First-principles data

Within rVV10, AcNaSbH in P-6m2, hexagonal is found to have a formation energy from the elements of -0.7 eV/atom.
CuAg3Cl4 in I-42m, tetragonal was studied in AM05 (remark: doubtful: it includes the strain energy of another functional's geometry), where its formation energy from the elements equals -0.3 eV/atom.